ordered In$_{0.5}$Ga$_{0.5}$N (R3m), at 8 GPa by PBEsol on HSE06 bands + spin-orbit coupling → isotropic average of the electron mobility at T = 300 K 2463 cm² V⁻¹ s⁻¹, ab-plane electron mobility μ$_{e}$ at T = 300 K 2331 cm² V⁻¹ s⁻¹, μ$_{e}$,∥c (300 K) 2729 cm² V⁻¹ s⁻¹, Tr(μ$_{h}$)/3 at T = 300 K 92.85 cm² V⁻¹ s⁻¹, hole mobility perpendicular to the c axis at 300 K 120.1 cm² V⁻¹ s⁻¹, hole mobility along the c axis at 300 K 38.35 cm² V⁻¹ s⁻¹
NaLuO$_{2}$ (P6$_{3}$/mmc), +2% uniaxial strain along [1-100] by HLE17 → calculated electronic band gap 5.30 eV
ordered Ga$_{0.4}$Sc$_{0.6}$N (R3m) by r2SCAN → a 3.340 angstrom, unit-cell edge length c 41.08 angstrom, calculated density 4.323 g/cc, mean NN distance 2.010 angstrom
Mg$_{2}$Pd$_{2}$Ga (Immm) by PBEsol → bulk modulus B$_{0}$ 93 GPa